Calculated properties

β-Ga2O3 (C2/m) with 4.17% Bi occupancy of the Ga sublattice (N_Bi = 1.6×10²¹ cm⁻³), periodic array of neutral dopants, site beside 6 O, at the undoped r2SCAN lattice, lowest competing form, moved to the site beside 4 O, site symmetry m by r2SCAN meta-GGA (remark: not checked against measurements) → energy relative to the preferred form with site symmetry m 0.54 eV, avg. NN bond length at the Bi atom 2.130 Å, smallest first-neighbour distance around bismuth 2.102 Å, longest first-neighbour distance around the bismuth atom 2.181 Å, distance of Bi from the ideal lattice position 0.04 Å